aluminium nitride (AlN) (R3m) (ε_[0001] = -1.6%, uniaxial) was studied in GGA-PBEsol, where its minimum optical phonon frequency ω_min at the Γ point (imaginary modes negative) equals 138.7 cm⁻¹, its lattice thermal conductivity at 300 K, averaged over x, y and z equals 210.8 W/m-K, its phonon thermal conductivity κ_ph in the plane normal to c at 300 K equals 231.9 W/m-K and its κ_l,avg (300 K, no isotope scattering) equals 211.1 W/m-K. Measurements on unstrained AlN (2H, P63mc) find a thermal conductivity of 2.85 W/(cm K), or 285 W/(m K). Measurements on unstrained AlN (P63mc) find a thermal conductivity of 285 W/(m K) (300 K). BaPdBiO6 (P312) was studied in GGA-PBEsol (remark: without LO-TO splitting), where its top zone-centre optical mode equals 592 cm⁻¹. MoVC (Cmmm) was studied in r²SCAN, where its density of states within about 0.2 eV of the Fermi energy equals 0.703 states/eV per atom, its Drude plasma energy ħω_p averaged over directions equals 4.401 eV and its ρ × λ (directional average) equals 9.642 10⁻¹⁶ Ω m². Within HSE, EuNiZnAl2 (I4mm) is found to have a computed E_g of 0.00 eV.